{"formula": "MgIrSn", "sg": "Pnma", "xc": "DFT-r2SCAN", "quadrupole coupling size (Ir) [MHz]": 169, "highest NQR line (Ir) [MHz]": 88.5}
{"formula": "CaAu2Si", "sg": "Cmcm", "xc": "DFT-r2SCAN", "quadrupole coupling size (Au) [MHz]": 227, "highest NQR line (Au) [MHz]": 114, "field gradient's asymmetry (Si)": 0.34}
{"formula": "TaIrAl", "sg": "I4mm", "xc": "DFT-r2SCAN", "quadrupole coupling size (Ir) [MHz]": 45.5, "highest NQR line (Ir) [MHz]": 22.7}
{"formula": "Ba2AuIn", "sg": "P4/mmm", "xc": "DFT-r2SCAN", "quadrupole coupling size (Au) [MHz]": 62.8, "highest NQR line (Au) [MHz]": 31.4}
{"formula": "Sc2HfIr2", "sg": "P-3m1", "xc": "DFT-r2SCAN", "quadrupole coupling size (Hf) [MHz]": 1994, "highest NQR line (Hf) [MHz]": 427, "field gradient Vzz (Ir) [×10²¹ V/m²]": -8.91, "field gradient's asymmetry (Ir)": 0.00, "quadrupole coupling size (Ir) [MHz]": 176, "highest NQR line (Ir) [MHz]": 87.9}
{"formula": "CaOsSi", "sg": "P4/nmm", "xc": "DFT-r2SCAN", "quadrupole coupling size (Os) [MHz]": 680, "highest NQR line (Os) [MHz]": 340}
{"formula": "CsAuSe2S", "sg": "C2/c", "xc": "r2SCAN+rVV10", "quadrupole coupling size (Au) [MHz]": 642, "highest NQR line (Au) [MHz]": 321}
{"formula": "α-VIr", "sg": "Cmmm", "xc": "DFT-r2SCAN", "quadrupole coupling size (Ir) [MHz]": 111, "highest NQR line (Ir) [MHz]": 58.8}